Zr3Te4 [C2/m] was studied in r2SCAN+rVV10, where its plasma frequency equals 2.12 eV, its rms Fermi velocity equals 3.03 ×10⁵ m/s, its resistivity times mean free path equals 35.8 ×10⁻¹⁶ Ω m², its lowest plasma frequency equals 1.34 eV, its highest plasma frequency equals 2.51 eV and its resistivity times mean free path along best axis equals 25.9 ×10⁻¹⁶ Ω m².
La2RhAl7 [P-4m2] was studied in r²SCAN, where its plasma frequency equals 2.77 eV, its rms Fermi velocity equals 4.25 ×10⁵ m/s, its resistivity times mean free path equals 29.1 ×10⁻¹⁶ Ω m², its lowest plasma frequency equals 1.99 eV, its highest plasma frequency equals 3.09 eV and its resistivity times mean free path along best axis equals 23.6 ×10⁻¹⁶ Ω m².
tetragonal YCoNiP2 [I-4m2] was studied in r²SCAN, where its plasma frequency equals 2.32 eV, its rms Fermi velocity equals 2.84 ×10⁵ m/s, its resistivity times mean free path equals 32.3 ×10⁻¹⁶ Ω m², its lowest plasma frequency equals 2.19 eV, its highest plasma frequency equals 2.56 eV and its resistivity times mean free path along best axis equals 31.6 ×10⁻¹⁶ Ω m².
YAu2Al3 [C2/m] was studied in r²SCAN, where its plasma frequency equals 3.82 eV, its rms Fermi velocity equals 5.99 ×10⁵ m/s, its resistivity times mean free path equals 21.9 ×10⁻¹⁶ Ω m², its lowest plasma frequency equals 2.64 eV, its highest plasma frequency equals 5.29 eV and its resistivity times mean free path along best axis equals 12.1 ×10⁻¹⁶ Ω m².
tetragonal V5RhPt4 [P4/mmm] was studied in r²SCAN, where its plasma frequency equals 4.15 eV, its rms Fermi velocity equals 3.84 ×10⁵ m/s, its resistivity times mean free path equals 11.8 ×10⁻¹⁶ Ω m², its lowest plasma frequency equals 3.83 eV, its highest plasma frequency equals 4.30 eV and its resistivity times mean free path along best axis equals 10.7 ×10⁻¹⁶ Ω m².
Y4Ni2C5 [Pmm2] was studied in r²SCAN, where its plasma frequency equals 2.51 eV, its rms Fermi velocity equals 3.80 ×10⁵ m/s, its resistivity times mean free path equals 31.0 ×10⁻¹⁶ Ω m², its lowest plasma frequency equals 0.88 eV, its highest plasma frequency equals 3.88 eV and its resistivity times mean free path along best axis equals 13.4 ×10⁻¹⁶ Ω m².
orthorhombic Ba3Au4Ge4 [Immm] was studied in r²SCAN, where its plasma frequency equals 3.21 eV, its rms Fermi velocity equals 4.48 ×10⁵ m/s, its resistivity times mean free path equals 22.8 ×10⁻¹⁶ Ω m², its lowest plasma frequency equals 2.69 eV, its highest plasma frequency equals 3.71 eV and its resistivity times mean free path along best axis equals 17.9 ×10⁻¹⁶ Ω m².
Within r2SCAN+rVV10, monoclinic CuIn2Te4 [C2/m] is found to have a plasma frequency of 2.52 eV, a rms Fermi velocity of 6.18 ×10⁵ m/s, a resistivity times mean free path of 49.4 ×10⁻¹⁶ Ω m², a lowest plasma frequency of 0.95 eV, a highest plasma frequency of 3.13 eV and a resistivity times mean free path along best axis of 33.2 ×10⁻¹⁶ Ω m².
Dy2Cu12Ga5 [R-3m] was studied in r²SCAN, where its plasma frequency equals 4.12 eV, its rms Fermi velocity equals 4.72 ×10⁵ m/s, its resistivity times mean free path equals 15.0 ×10⁻¹⁶ Ω m², its lowest plasma frequency equals 3.81 eV, its highest plasma frequency equals 4.27 eV and its resistivity times mean free path along best axis equals 14.3 ×10⁻¹⁶ Ω m².
Within r²SCAN, cubic CaLaCuAg [F-43m] is found to have a plasma frequency of 4.40 eV, a rms Fermi velocity of 4.94 ×10⁵ m/s and a resistivity times mean free path of 13.2 ×10⁻¹⁶ Ω m².
cubic MgHfCoRh [F-43m] was studied in r²SCAN, where its plasma frequency equals 4.11 eV, its rms Fermi velocity equals 5.10 ×10⁵ m/s and its resistivity times mean free path equals 16.4 ×10⁻¹⁶ Ω m².
Within r²SCAN, monoclinic Co2In9 [P21/c] is found to have a plasma frequency of 2.84 eV, a rms Fermi velocity of 4.19 ×10⁵ m/s, a resistivity times mean free path of 28.0 ×10⁻¹⁶ Ω m², a lowest plasma frequency of 2.26 eV, a highest plasma frequency of 3.24 eV and a resistivity times mean free path along best axis of 22.6 ×10⁻¹⁶ Ω m².
tetragonal TaSb [P4/nmm] was studied in r2SCAN+rVV10, where its plasma frequency equals 3.64 eV, its rms Fermi velocity equals 6.26 ×10⁵ m/s, its resistivity times mean free path equals 25.5 ×10⁻¹⁶ Ω m², its lowest plasma frequency equals 3.07 eV, its highest plasma frequency equals 3.89 eV and its resistivity times mean free path along best axis equals 22.2 ×10⁻¹⁶ Ω m².
Within r²SCAN, Ca6Pd2In [Immm] is found to have a plasma frequency of 2.41 eV, a rms Fermi velocity of 3.29 ×10⁵ m/s, a resistivity times mean free path of 31.2 ×10⁻¹⁶ Ω m², a lowest plasma frequency of 1.82 eV, a highest plasma frequency of 3.01 eV and a resistivity times mean free path along best axis of 22.7 ×10⁻¹⁶ Ω m².
Within r²SCAN, orthorhombic LaMg2Ga [Cmcm] is found to have a plasma frequency of 1.84 eV, a rms Fermi velocity of 3.43 ×10⁵ m/s, a resistivity times mean free path of 54.1 ×10⁻¹⁶ Ω m², a lowest plasma frequency of 1.75 eV, a highest plasma frequency of 1.94 eV and a resistivity times mean free path along best axis of 49.6 ×10⁻¹⁶ Ω m².
MgIrSi2 [Cmcm] was studied in r²SCAN, where its plasma frequency equals 4.60 eV, its rms Fermi velocity equals 6.94 ×10⁵ m/s, its resistivity times mean free path equals 17.3 ×10⁻¹⁶ Ω m², its lowest plasma frequency equals 3.87 eV, its highest plasma frequency equals 5.28 eV and its resistivity times mean free path along best axis equals 14.1 ×10⁻¹⁶ Ω m².
Au4Ga2Bi3 [C2/m] was studied in r²SCAN, where its plasma frequency equals 5.72 eV, its rms Fermi velocity equals 8.41 ×10⁵ m/s, its resistivity times mean free path equals 13.5 ×10⁻¹⁶ Ω m², its lowest plasma frequency equals 5.29 eV, its highest plasma frequency equals 6.38 eV and its resistivity times mean free path along best axis equals 11.8 ×10⁻¹⁶ Ω m².
RhPt3Al [Cmcm] was studied in r²SCAN, where its plasma frequency equals 3.98 eV, its rms Fermi velocity equals 3.40 ×10⁵ m/s, its resistivity times mean free path equals 11.8 ×10⁻¹⁶ Ω m², its lowest plasma frequency equals 2.20 eV, its highest plasma frequency equals 4.66 eV and its resistivity times mean free path along best axis equals 8.54 ×10⁻¹⁶ Ω m².
LaCuAgSi2 [I-4m2] was studied in r²SCAN, where its plasma frequency equals 4.60 eV, its rms Fermi velocity equals 7.43 ×10⁵ m/s, its resistivity times mean free path equals 17.8 ×10⁻¹⁶ Ω m², its lowest plasma frequency equals 4.53 eV, its highest plasma frequency equals 4.63 eV and its resistivity times mean free path along best axis equals 16.1 ×10⁻¹⁶ Ω m².
tetragonal Ti5FeSb2 [I4/mcm] was studied in r²SCAN, where its plasma frequency equals 2.54 eV, its rms Fermi velocity equals 2.17 ×10⁵ m/s, its resistivity times mean free path equals 18.7 ×10⁻¹⁶ Ω m², its lowest plasma frequency equals 2.08 eV, its highest plasma frequency equals 3.26 eV and its resistivity times mean free path along best axis equals 11.9 ×10⁻¹⁶ Ω m².
Within r²SCAN, orthorhombic Mg3Pt4Ge4 [Immm] is found to have a plasma frequency of 4.84 eV, a rms Fermi velocity of 7.16 ×10⁵ m/s, a resistivity times mean free path of 16.4 ×10⁻¹⁶ Ω m², a lowest plasma frequency of 4.24 eV, a highest plasma frequency of 5.44 eV and a resistivity times mean free path along best axis of 14.7 ×10⁻¹⁶ Ω m².
Within r²SCAN, Pt12Sn3Bi [P4/mmm] is found to have a plasma frequency of 2.28 eV, a rms Fermi velocity of 3.60 ×10⁵ m/s, a resistivity times mean free path of 37.1 ×10⁻¹⁶ Ω m², a lowest plasma frequency of 1.80 eV, a highest plasma frequency of 2.49 eV and a resistivity times mean free path along best axis of 31.2 ×10⁻¹⁶ Ω m².
Within r²SCAN, orthorhombic YZrTi [Pmmn] is found to have a plasma frequency of 1.04 eV, a rms Fermi velocity of 1.94 ×10⁵ m/s, a resistivity times mean free path of 100 ×10⁻¹⁶ Ω m², a lowest plasma frequency of 0.83 eV, a highest plasma frequency of 1.24 eV and a resistivity times mean free path along best axis of 85.9 ×10⁻¹⁶ Ω m².
Within r²SCAN, tetragonal Ca2Ru3RhSi4 [P-4m2] is found to have a plasma frequency of 3.13 eV, a rms Fermi velocity of 3.73 ×10⁵ m/s, a resistivity times mean free path of 20.2 ×10⁻¹⁶ Ω m², a lowest plasma frequency of 2.98 eV, a highest plasma frequency of 3.20 eV and a resistivity times mean free path along best axis of 18.7 ×10⁻¹⁶ Ω m².